Calculated properties

Crystal	Symmetry	Theory	Result
trigonal NbHfYO6	P312	PBE	volume 13.4 Å³/atom
half-Heusler YPdBi	F-43m	r2SCAN+rVV10	volume 24.6 Å³/atom
rhombohedral Pt3Rb2Se4	R-3m	r2SCAN+rVV10	formation energy -0.75 eV/atom
rhombohedral CdLaS2I	R-3m	r2SCAN+rVV10	density 4.54 g/cm³; cohesive energy 4.11 eV/atom
orthorhombic Cr4Sr5O9	Amm2	r2SCAN+U	largest atomic moment 2.84 μB; magnetisation 0.00 T; lead of parallel spins over the best other order -222 meV per magnetic atom
orthorhombic MnNa2Cl4	Pbam	r2SCAN+rVV10	largest atomic moment 4.42 μB; magnetisation 0.00 T; lead of parallel spins over the best other order -2 meV per magnetic atom
trigonal MnTl2F6	P-3m1	PBE	net magnetic moment 0.00 μB/atom
rhombohedral BaTeBr6	R-3	HSE06	calculated least direct gap 2.50 eV